Simulation summary

r2SCAN+rVV10 gives AuInSn (P6₃mc) a density of states within about 0.2 eV of the Fermi level of 0.427 states/eV per atom.
r2SCAN meta-GGA predicts that Sc₂SbBi (P6₃/mmc) has a lattice constant a of 4.210 Å, a lattice constant c of 13.82 Å, a density of 6.588 g/cm³, a mean distance to the nearest neighbour of 2.961 Å, a shortest distance from Bi to its first shell of neighbours of 3.025 Å and a longest distance from Bi to its first shell of neighbours of 3.025 Å.
DFT (PBEsol) gives K2HgBr4 (C2/m) a highest zone-centre vibration of the computed cell of 181.7 cm⁻¹.
DFT (PBEsol) gives MgZn₂O₃ (I4/mmm) (6 GPa) a lowest optical phonon at the zone centre (negative if imaginary) of 127.1 cm⁻¹, a mean lattice thermal conductivity at 300 K of 17.50 W/(m K), a lattice thermal conductivity across the c axis at 300 K of 19.07 W/(m K) and a mean lattice thermal conductivity at 300 K with a single isotope of each element of 17.84 W/(m K).
DFT (PBEsol) gives Cr₂MoIr₆Zn₃ (Cmmm) a bulk modulus of 266 GPa.
PET-OMat-S (machine-learned potential) predicts that NiPtCu₈ (P4/m) has a volume of 12 Å³ per atom.
HSE12 predicts that InCu₂Sn₄ (R3̄m) ((112̄0) plane strained biaxially by -1%) has a volume of 23 Å³ per atom.
PET-OMat-S (machine-learned potential) predicts that NiAgTe (F4̄3m) has a volume of 19 Å³ per atom.